Task: estimate the harmonic transition-state theory on optB88-vdW//rev-vdW-DF2 result for HCHO* → CH2* + O* on EtCp-precovered Ir(111) (1.9 EtCp/nm²) (1.61 nm² cell) (remark: the same calculation in rev-vdW-DF2 missed its lab check on clean surfaces' barriers; an adsorbed state may be short-lived).
Answer: log10 of the backward rate constant in s⁻¹ (300 °C, per site at unit coverages) 3.2